Computed values

Compound  Space group  Theory  Smallest first-neighbour distance of phosphorus [angstrom]  Maximum first-shell bond length around phosphorus [angstrom]
Ga3BN3P  Cm, monoclinic  r2SCAN  1.939  1.939
α-tungsten diphosphide  -  r2SCAN  2.183  2.746
SbP  C2/m  r2SCAN  2.203  2.203
KH2PO3Se  Cm, monoclinic  r2SCAN  1.527  1.581
GaAl4BP6  Cm, monoclinic  r2SCAN  1.994  2.430
YP5  P21/m  HSE06  2.153  2.196
C10H10F6IN2P  C2/m, monoclinic  r2SCAN+D3(BJ)  1.618  1.619
C2H4P4  Cc  HSE06+D3  1.405  2.098
TaAsP  P2/c  r2SCAN  2.246  2.985